{"compound": "Sb4MnSe8", "space_group": "R-3m", "method": "TASK", "net magnetic moment [μB per atom]": 0.33}